DFT-PBE gives Mn2Sb (dimanganese antimonide) (space group P4/nmm, no. 129) (+2.25% shear deformation between [001] and [110]) (remark: not the ground state) a net magnetic moment of 1.67 μB/atom. As measured, unstrained Mn2Sb (P4/nmm) has a saturation moment per atom of 0.624 μB. MACE-MPA-0 (machine-learned potential) predicts that Ta4W4SiCN4 (space group C222, no. 21) (remark: without LO-TO splitting) has a highest zone-center phonon frequency of 667 cm-1. Stillinger-Weber (force field) predicts that HgZnSe2 (space group P63mc) has an elastic constant C44 of 17.44 GPa, a Poisson's ratio (Hill average) of 0.331, a longitudinal speed of sound in a polycrystal of 3.571 km/s, a transverse speed of sound in a polycrystal of 1.795 km/s and an elastic Debye temperature of 204.2 K. PET-OMat-S (machine-learned potential) predicts that tantalum tungsten silicide (Ta2WSi3) (space group Cmcm, no. 63) has a volume of 16.3 Å³/atom. PET-OMAD-S (machine-learned potential) gives Sn2SiGe3 (space group Cm) a volume of 25.8 Å³/atom. DFT-PBE gives TiNbCN (space group R3m) (+3.38% shear strain between [1-100] and [0001]) a mean distance to the nearest neighbour of 2.139 Å, a shortest distance from Nb to its first shell of neighbours of 2.179 Å and a longest distance from Nb to its first shell of neighbours of 2.258 Å. DFT-PBEsol predicts that T1-phase NaNbO3 (space group Cmcm) (-4.5% biaxial strain in the (001) plane, other dimensions held) has a hole mass (harmonic mean over directions) of 1.824 m_e, an energy relative to the unstrained cell of 52.83 meV/atom and a mean in-plane stress, positive in tension of -17.42 GPa. PBE0@PBE gives ordered SnS0.5Se0.5 (space group Amm2, no. 38) (remark: doubtful) a calculated band gap of 1.25 eV.